At the r²SCAN+D4 level, the point defect Cd(Ga) in tetragonal ordered In0.5Ga0.5S (I4/mcm) (substituted fraction x = 1/8) shows a density of states within about 0.4 eV of the Fermi energy of 0.187 states/eV per atom.

At the HISS level, rhombohedral C7Hf2Ta5 (R-3m) shows a density of states within about 0.4 eV of the Fermi energy of 0.208 states/eV per atom.

At the hybrid DFT (HSE06) level, Ni15Sn4Sb (P4/mmm) (remark: doubtful: the average over energy may be far from the value at the Fermi level itself, and can even change the other way) shows a density of states within about 0.4 eV of the Fermi energy of 0.302 states/eV per atom.

At the AM05 level, AlC3Cr2Ti2 MAX phase shows a density of states within about 0.4 eV of the Fermi energy of 0.581 states/eV per atom, a spin polarization near the Fermi level of 13.76 % and a max. atomic spin moment ms of 0.740 μ_B.

According to optB88-vdW, the point defect V(Zr)⁰ in tetragonal Cu2Ga2NiPdZr2 (P-4m2) (32 atoms/cell) has a density of states within about 0.4 eV of the Fermi energy of 0.497 states/eV per atom.

According to hybrid DFT (HSE06), the point defect C(B) in CeCo4B4-type B4Rh4Y (substituted fraction x = 1/16) has a density of states within about 0.4 eV of the Fermi energy of 0.291 states/eV per atom.

According to hybrid DFT (HSE06), trigonal AlAs2B7P6 (P3m1) has a density of states within about 0.4 eV of the Fermi energy of 0.118 states/eV per atom.

According to r²SCAN+SOC, S substituting for Br (site 1 of 2) in Sc4BBr3Cl2 (P-1) (1 in 9) has a density of states within about 0.4 eV of the Fermi energy of 0.372 states/eV per atom.

At the BEEF-vdW level, Na substituting for Sr in infinite-layer SrCuO2 (P4/mmm) (1 in 8) shows a density of states within about 0.4 eV of the Fermi energy of 0.316 states/eV per atom.

According to DFT-PBEsol, Pd substituting for Pt in Fe3Pt (Pm-3n) (1 in 8) has a density of states within about 0.4 eV of the Fermi energy of 0.886 states/eV per atom, a spin polarization near the Fermi level of -44.15 %, a M_tot per cell of 67.88 μ_B and a max. atomic spin moment ms of 2.728 μ_B.

At the r²SCAN+SOC level, the point defect Sb(Si) (site 1 of 4) in monoclinic ordered Hf0.5Ti0.5WSi2 (Pm) (substituted fraction x = 1/16) shows a density of states within about 0.4 eV of the Fermi energy of 0.364 states/eV per atom.

At the HSEsol level, orthorhombic Mo6VW5 (Immm) shows a density of states within about 0.4 eV of the Fermi energy of 0.363 states/eV per atom.

According to DFT (r2SCAN), tetragonal GeInPd4Pt (P4/mmm) has a density of states within about 0.4 eV of the Fermi energy of 0.433 states/eV per atom.

According to HSE12s, Ti substituting for Sc (next to 3 As, 1 Ge and 2 Se) in Sc4GeAs2Se (P2/m) (25% Ti) has a density of states within about 0.4 eV of the Fermi energy of 0.259 states/eV per atom.

At the DFT (LDA) level, the point defect Ni(Ti)⁰ in cubic MgNi4Ti (F-43m) (24 atoms/cell) shows a density of states within about 0.4 eV of the Fermi energy of 1.013 states/eV per atom.

At the hybrid DFT (HSE06) level, the point defect Au(Pd) in cubic InPd4Sr (F-43m) (substituted fraction x = 1/16) shows a density of states within about 0.4 eV of the Fermi energy of 0.277 states/eV per atom.